According to DD-PBE0 on HSE06 geometries, Au_{Al} in wurtzite aluminium nitride (charge +2, spin 1, about C3v symmetry, nucleus: Au with 4 N at 2.07 to 2.10 Å, part of the defect, 2.09 Å from the atom with the most spin) has a net spin on the atom (in its Voronoi cell) of 0.409 electrons.
At the HSE06 level, Ni_{Ti} in anatase titania (space group No. 141) (charge +2, spin 1, about C2 symmetry, nucleus: Ti with 6 O at 1.81 to 2.16 Å, 2.16 Å from the atom with the most spin, mean of 2 alike) (remark: a lower, rearranged state exists) shows a net spin on the atom (in its Voronoi cell) of -0.016 electrons, a net s spin on the atom (in its PAW sphere) of -0.001 electrons, a net p spin on the atom (in its PAW sphere) of -0.002 electrons and a net d spin on the atom (in its PAW sphere) of -0.015 electrons.